Computed values

formula & case & functional & ∠(C–Ru–O)_max [deg] \\
\hline
gaseous Ru(CO)4(OH2) & name: aquatetracarbonylruthenium & ωB97X-D3(BJ) & 180 \\
gaseous Ru(CO)4(OH2)⁺ & doublet, cation of: aquatetracarbonylruthenium & ωB97X-D3(BJ) & 168 \\